Simulation summary

r2SCAN+rVV10 predicts that orthorhombic rubidium yttrium copper selenide RbY2CuSe4 [Cmcm] has a mean electron mass of 0.63 electron masses.
r2SCAN+rVV10 gives Ge3As2S3 [Pmn21] a mean electron mass of 0.32 electron masses.
r2SCAN+rVV10 predicts that tetragonal bismuth zinc sulfide Bi2Zn5S8 [P-4m2] has a mean electron mass of 0.37 electron masses.
r2SCAN meta-GGA gives tetragonal mercury zinc iodide HgZnI4 [I-4] a mean electron mass of 0.43 electron masses.
r2SCAN+rVV10 predicts that BaMgSi [Pnma] has a mean electron mass of 0.58 electron masses.
r2SCAN meta-GGA gives Li8SiO6 [Cm] a mean electron mass of 0.64 electron masses.
r2SCAN meta-GGA predicts that monoclinic Zn2Sb3Br [C2/c] has a mean electron mass of 0.27 electron masses.
r2SCAN meta-GGA gives monoclinic GaCuSi2As4 [Pc] a mean electron mass of 0.32 electron masses.
r2SCAN meta-GGA gives monoclinic MgSr3Ge2O8 [P21/c] a mean electron mass of 0.42 electron masses.
r2SCAN meta-GGA gives rhombohedral Ge2TeI2 [R-3m] a mean electron mass of 0.62 electron masses.
r2SCAN meta-GGA gives orthorhombic ZnCdSi2As4 [P2221] a mean electron mass of 0.10 electron masses.
r2SCAN meta-GGA predicts that LiLuO2 [I41/amd] has a mean electron mass of 0.45 electron masses.
r2SCAN meta-GGA predicts that rhombohedral TiBa2PoO6 [R-3] has a mean electron mass of 1.94 electron masses.
r2SCAN meta-GGA gives monoclinic lithium bismuth oxide LiBiO2 [P2/c] a mean electron mass of 0.44 electron masses.
HSE06 with spin-orbit coupling where it matters gives monoclinic radium barium zinc nitride RaBaZnN2 [C2/m] a mean electron mass of 0.86 electron masses.
DFT (PBE) predicts that orthorhombic Cu2SrSiSe4 [I222] has a mean electron mass of 0.40 electron masses.
r2SCAN+rVV10 gives monoclinic InSb2Se4Br [C2/m] a mean electron mass of 0.31 electron masses.
r2SCAN meta-GGA predicts that triclinic AgP8I [P-1] has a mean electron mass of 0.44 electron masses.
r2SCAN meta-GGA gives TlSn4SbO12 [P21212] a mean electron mass of 0.19 electron masses.
r2SCAN+rVV10 predicts that NiSeO4 [Cmcm] has a mean electron mass of 2.64 electron masses.
r2SCAN+D4 predicts that α-bismuth monoiodide has a mean electron mass of 0.24 electron masses.
r2SCAN+rVV10 gives PtI2 [Pnma] a mean electron mass of 0.84 electron masses.
r2SCAN meta-GGA predicts that TlSr2SbO6 [R3] has a mean electron mass of 0.43 electron masses.
r2SCAN meta-GGA gives orthorhombic titanium tin oxide TiSnO4 [Cmmm] a mean electron mass of 0.80 electron masses.